Relaxed structures from a DFT study of the reaction Al(N(CH3)2)3* → Al(N(CH3)2)2* + N(CH3)2* on Al/Sc-terminated Al3Sc(111) precovered with 5.4 I per nm²

They can include metastable forms and reference structures, such as a clean host or a free molecule. Learned potentials proposed many of the starting structures, and made any amorphous part.

A slab (Al84I11Sc28), relaxed in rev-vdW-DF2 with the first 56 atoms held:
123
Lattice="15.3199 0 0 -7.66 13.2674 0 0 0 27.5" pbc="T T F"
Sc 0 0 6
Al 7.66 0 6
Al 2.736 0.948 6
Al 10.396 0.948 6
Sc 5.471 1.895 6
Al 13.131 1.895 6
Al 0.547 2.843 6
Al 8.207 2.843 6
Al 3.283 3.791 6
Sc 10.943 3.791 6
Al -1.641 4.738 6
Al 6.019 4.738 6
Sc 1.094 5.686 6
Al 8.754 5.686 6
Al -3.83 6.634 6
Al 3.83 6.634 6
Al -1.094 7.581 6
Sc 6.566 7.581 6
Al 1.641 8.529 6
Al 9.301 8.529 6
Sc -3.283 9.477 6
Al 4.377 9.477 6
Al -0.547 10.424 6
Al 7.113 10.424 6
Al -5.471 11.372 6
Sc 2.189 11.372 6
Al -2.736 12.32 6
Al 4.924 12.32 6
Al 6.019 0.316 8.364
Al 13.678 0.316 8.364
Al 1.094 1.264 8.364
Sc 8.754 1.264 8.364
Al 3.83 2.211 8.364
Al 11.49 2.211 8.364
Sc -1.094 3.159 8.364
Al 6.566 3.159 8.364
Al 1.641 4.107 8.364
Al 9.301 4.107 8.364
Sc 4.377 5.054 8.364
Al 12.037 5.054 8.364
Al -0.547 6.002 8.364
Al 7.113 6.002 8.364
Al 2.189 6.95 8.364
Sc 9.848 6.95 8.364
Al -2.736 7.897 8.364
Al 4.924 7.897 8.364
Sc 0 8.845 8.364
Al 7.66 8.845 8.364
Al -4.924 9.793 8.364
Al 2.736 9.793 8.364
Al -2.189 10.74 8.364
Sc 5.471 10.74 8.364
Al 0.547 11.688 8.364
Al 8.207 11.688 8.364
Sc -4.377 12.636 8.364
Al 3.283 12.636 8.364
Al 4.382 0.633 10.74
Sc 2.223 2.537 10.706
Al 12.576 3.475 10.663
Al 10.412 5.404 10.698
Al 5.51 6.34 10.734
Al 0.56 7.252 10.746
Al 1.098 10.1 10.707
Al -3.816 11.043 10.693
Al 3.832 11.068 10.691
Al 6.576 12.045 10.732
Al 1.643 12.933 10.685
Sc 12.03 0.652 10.818
Al -0.518 1.59 10.79
Al 7.088 1.583 10.773
Al 9.806 2.499 10.77
Al 4.948 3.469 10.774
Al 0.009 4.4 10.809
Sc 7.688 4.457 10.771
Al 2.717 5.393 10.759
Sc -2.176 6.301 10.776
Al 8.242 7.296 10.765
Al -4.391 8.192 10.764
Sc 3.286 8.219 10.818
Al -1.601 9.154 10.762
Al 6.02 9.185 10.811
Sc 8.757 10.131 10.764
Sc -1.092 11.998 10.832
Al -5.998 12.95 10.796
Sc 10.942 3.804 13.009
Al -1.051 7.628 13.048
Al 2.71 0.924 13.064
Al 10.334 0.909 13.127
Al 13.179 2.001 13.133
Al 0.562 2.822 13.099
Al 8.137 2.837 13.089
Al 3.269 3.856 13.093
Al 5.973 4.717 13.125
Al 8.87 5.747 13.136
Al 3.896 6.553 13.1
Sc -3.247 9.472 13.106
Al 7.057 10.462 13.068
Sc 2.203 11.371 13.1
Al 4.921 12.244 13.108
Al -2.874 12.333 13.055
Al 7.756 0.037 13.163
Al -1.691 4.643 13.162
Al 11.466 6.624 13.196
Sc 6.606 7.581 13.2
Al 9.389 8.504 13.152
Al 1.564 8.589 13.152
Al 4.372 9.54 13.154
Al -0.471 10.413 13.201
Al -5.391 11.339 13.183
Sc 5.424 1.883 13.271
Sc 1.054 5.694 13.275
Sc -7.643 13.251 13.259
I 13.44 0.543 15.511
I 10.002 2.662 15.479
I 7.25 5.727 15.534
I 2.581 7.003 15.524
I 5.961 9.314 15.533
I 6.501 0.384 15.576
I 3.638 2.831 15.596
I -0.858 5.452 15.621
I -1.922 9.768 15.615
I -6.188 12.023 15.659
I 2.296 11.333 15.861
